Computed values

Q: What does r2SCAN+rVV10 on r2SCAN geometries give for one impact of a neutral 25 eV Ar atom on H-terminated Si(111) with 5.2 H per nm² replaced by Cl (θ = 0°, impact point 0.1 Å from the uppermost Si atom, impact parameter 0.10 Å to an H at +1.5 Å and 0.10 Å to an Si at 0 Å relative to the top, T_s = 0 K, at the instant of maximum projectile force) (remark: not checked against measurements; one trajectory, not a mean)?
A: The potential energy (relative to the slab at rest and the projectile far away) is 7.29 eV.